Simulation summary

Q: What does HSE06 give for OH occupying one S site in an unsupported 1T-phase HfS2 monolayer (remark: such sites, shapes and spins missed their lab check)?
A: The N_↑ − N_↓ (q = +1) is 0.0 μ_B and the N_↑ − N_↓ (q = -1) is 0.0 μ_B.

Q: What does HSE06 give for V_Ge near the fully strained Si0.75Ge0.25/Si(001) heterointerface (0.7 Å deep in Si0.75Ge0.25, measured from interface 1, 4-fold coordinated by Si) (remark: one site in one model)?
A: The total spin magnetization in charge state +2 is 0.00 μ_B and the shortest Si-Si distance across the vacancy in charge state +2 is 3.68 Å.

Task: estimate the HSE06 result for a Si dangling bond (backed by three Si) with added F near the interface of SiO2 on Si(001) (model 3) (located in Si, interface 2 at a distance of 0.9 Å) (remark: one site in one model).
Answer: total spin magnetization in charge state 0 0.00 μ_B, F–Si bond length, the shortest bond of the F atom, in charge state 0 1.608 Å and partial charge of the fluorine atom from intrinsic atomic orbitals, charge state 0 -0.53 e

Task: estimate the HSE06 result for substitutional Ge on the P site in freestanding single-layer black phosphorus (remark: such sites, shapes and spins missed their lab check).
Answer: N_↑ − N_↓ (q = -1) 0.0 μ_B, nearest-neighbor Ge–P distance in charge state -1 2.39 Å and net Bader charge of Ge in the -1 charge state 0.53 e

Q: What does HSE06 give for near-interfacial V_O defect containing 2 added H atoms, a-HfO2 on a-InGa3Zn2O8 (a-HfO2 side of interface 1, d = 0.2 Å) (remark: one site in one model)?
A: The total spin magnetization in charge state 0 is 0.00 μ_B.

Task: estimate the rev-vdW-DF2 result for free-standing pristine monolayer 1H-TaS2 (in a periodic sheet of 48 atoms).
Answer: magnetic moment from the integrated net spin density 0.00 μ_B and radius of the widest straight channel through the sheet (to the nuclei) 1.91 Å

Q: What does HSE06 give for Cu on Se's site in free-standing monolayer 2H-MoSe2 (remark: such sites, shapes and spins missed their lab check)?
A: The N_↑ − N_↓ (q = -1) is 2 μ_B, the nearest-neighbor Cu–Mo distance in charge state -1 is 2.61 Å and the net Bader charge of Cu in the -1 charge state is 0.04 e.

Q: What does r²SCAN give for Si-rich a-SiN:H (13% H) containing one added Na atom (in the +1 charge state, mean over the most stable site of each cell) (remark: the glass is a bond-switching model)?
A: The spin moment of the whole cell (N↑ − N↓) is 0 μ_B.

Q: What does HSE06 give for V_O near the Al2O3/4H-SiC(0001) interface (0.8 Å into the amorphous Al2O3 from interface 1, the Si face, (0001), of 4H-SiC against Al2O3, at a site bonded to 1 Al + 1 Si) (remark: one site in one model)?
A: The total spin magnetization in charge state 0 is 0.00 μ_B and the shortest Si-Al internuclear distance across the vacancy with the defect in charge state 0 is 2.57 Å.

Q: What does HSE06 give for an O vacancy defect near the interface of an amorphous Al2O3 film with a β-Ga2O3(-201) substrate (distance to interface 2 = 3.4 Å, in a-Al2O3, Al coordination number 3) (remark: one site in one model)?
A: The total spin magnetization in charge state +2 is 0.00 μ_B and the shortest Al-Al distance across the vacancy in charge state +2 is 3.39 Å.

Task: estimate the HSE06 result for a three-Ga-backed N dangling-bond trap near Si$_{3}$N$_{4}$ on polar-face Al$_{0.25}$Ga$_{0.75}$N (1.0 Å deep in Al$_{0.25}$Ga$_{0.75}$N, interface 2, N-face (000-1) Al$_{0.25}$Ga$_{0.75}$N/Si$_{3}$N$_{4}$) (remark: one site in one model).
Answer: total spin magnetization in charge state -1 0.00 μ_B, N–Ga bond length, the shortest bond of the N atom, in charge state -1 1.843 Å and partial charge of the nitrogen atom from intrinsic atomic orbitals, charge state -1 -0.93 e

Task: estimate the HSE06 result for Pd on Se's site in free-standing monolayer PdSe2 (pentagonal) (remark: such sites, shapes and spins missed their lab check).
Answer: N_↑ − N_↓ (q = 0) 0.0 μ_B and N_↑ − N_↓ (q = -1) 1 μ_B

Task: estimate the HSE06 result for interstitial H near the interface of Si3N4 on the polar faces of GaN (2.5 Å into the amorphous Si3N4 from interface 2, the N face, (000-1), of GaN against Si3N4, bonded to 1 N at charge +1, bonded to 1 Si at charge -1) (remark: one site in one model; the H stays a proton, with its electrons on the stack's own atoms).
Answer: total spin magnetization in charge state 0 1 μ_B, H–N bond length, the shortest bond of the H atom, in charge state 0 1.02 Å, partial charge of the hydrogen atom from intrinsic atomic orbitals, charge state 0 0.34 e and highest Hirshfeld atomic spin density, on Si, q = 0 0.52 μ_B

Q: What does HSE06 give for the In adatom defect in free-standing monolayer MoTe2 (2H phase) (remark: such sites, shapes and spins missed their lab check)?
A: The N_↑ − N_↓ (q = +1) is 0.0 μ_B, the nearest-neighbor In–Te distance in charge state +1 is 3.24 Å, the In atom height h relative to the outer atomic plane of the sheet at charge +1 is 2.49 Å, the net Bader charge of In in the +1 charge state is 0.65 e, the N_↑ − N_↓ (q = 0) is 1 μ_B and the nearest-neighbor In–Te distance in charge state 0 is 3.16 Å.

Q: What does r2SCAN+rVV10 give for free-standing graphene with a divacancy whose 4 rim atoms are replaced by O (in a periodic sheet of 70 atoms)?
A: The magnetic moment from the integrated net spin density is 0.00 μ_B, the radius of the widest straight channel through the sheet (to the nuclei) is 1.90 Å, the out-of-plane buckling is 0.00 Å and the largest displacement of an atom as the defect relaxes is 0.10 Å.

Task: estimate the HSE06+D3(BJ) result for interstitial H near the interface of amorphous HfO2 on monolayer WSe2 (0.3 Å into the monolayer WSe2 from interface 1, bonded to 1 O at charge +1, bonded to 1 Hf at charge -1) (remark: one site in one model; its depth differs with its charge).
Answer: total spin magnetization in charge state +1 0.00 μ_B, H–O bond length, the shortest bond of the H atom, in charge state +1 0.970 Å and partial charge of the hydrogen atom from intrinsic atomic orbitals, charge state +1 0.37 e

Q: What does HSE06 give for a Si dangling bond (backed by two Si and one O) with B in place of the Si near the interface of HfO2/SiO2 on Si(001) (depth 0.6 Å in the Si, upper (001) face against SiO2, interface 1) (remark: one site in one model; its depth differs with its charge)?
A: The total spin magnetization in charge state +2 is 0.00 μ_B, the B–O bond length, the shortest bond of the B atom, in charge state +2 is 1.328 Å, the partial charge of the boron atom from intrinsic atomic orbitals, charge state +2 is 0.36 e and the highest Hirshfeld atomic spin density, on Si, q = +2 is -0.14 μ_B.

Q: What does HSE06 give for an O vacancy with added H and F near the interface of amorphous SiO2 on amorphous InGaZnO4 (0.8 Å into the amorphous InGaZnO4 from interface 1) (remark: one site in one model)?
A: The total spin magnetization in charge state +2 is 0.00 μ_B.

Task: estimate the HSE06 result for C on B's site beside P on N's site in free-standing monolayer h-BN (remark: such sites, shapes and spins missed their lab check).
Answer: N_↑ − N_↓ (q = +1) 0.0 μ_B, nearest-neighbor C–N distance in charge state +1 1.35 Å, net Bader charge of C in the +1 charge state 0.52 e, nearest-neighbor P–C distance in charge state +1 1.78 Å, net Bader charge of P in the +1 charge state 0.00 e and N_↑ − N_↓ (q = 0) 1 μ_B

Q: What does HSE06 give for H interstitial near the amorphous Al2O3/amorphous InGa3Zn2O8 interface (within amorphous Al2O3, 2.6 Å off interface 1, attached to 1 O in charge state q = +1, to 1 Al in charge state q = -1) (remark: one site in one model)?
A: The total spin magnetization in charge state 0 is 1 μ_B, the H–Al bond length, the shortest bond of the H atom, in charge state 0 is 1.814 Å, the partial charge of the hydrogen atom from intrinsic atomic orbitals, charge state 0 is 0.06 e and the highest Hirshfeld atomic spin density, on H, q = 0 is 0.32 μ_B.

Q: What does HSE06 give for Y substituting for W adjacent to V_S in free-standing monolayer 2H-WS2 (remark: the spin is unsure; may be a broken-symmetry spin state; such sites, shapes and spins missed their lab check)?
A: The N_↑ − N_↓ (q = +1) is 0.0 μ_B and the N_↑ − N_↓ (q = -1) is 0.0 μ_B.

Task: estimate the HSE06 result for substitutional C on the In site in freestanding InSe monolayer (remark: such sites, shapes and spins missed their lab check).
Answer: N_↑ − N_↓ (q = -1) 0.0 μ_B, nearest-neighbor C–Se distance in charge state -1 2.00 Å and net Bader charge of C in the -1 charge state -0.85 e

Q: What does HSE06 give for an O vacancy with added N near the interface of amorphous HfO2 on amorphous In3GaZn2O8 (0.5 Å into the amorphous In3GaZn2O8 from interface 1) (remark: one site in one model)?
A: The total spin magnetization in charge state 0 is 1 μ_B, the N–Ga bond length, the shortest bond of the N atom, in charge state 0 is 1.865 Å, the partial charge of the nitrogen atom from intrinsic atomic orbitals, charge state 0 is -0.86 e and the highest Hirshfeld atomic spin density, on N, q = 0 is 0.77 μ_B.

Task: estimate the HSE06 result for H interstitial near the amorphous HfO2/amorphous InGaZn4O7 interface (within amorphous InGaZn4O7, 3.9 Å off interface 2, attached to 1 O in charge state q = +1, to 2 Zn in charge state q = -1) (remark: one site in one model).
Answer: total spin magnetization in charge state -1 0.00 μ_B, H–Zn bond length, the shortest bond of the H atom, in charge state -1 1.658 Å and partial charge of the hydrogen atom from intrinsic atomic orbitals, charge state -1 -0.58 e